compound & case & theory & vacuum work function [eV] \\
\hline
MoReSe4 & sheet, -0.5% uniaxial strain along a shortest lattice vector & DFT (PBEsol) & 4.4 \\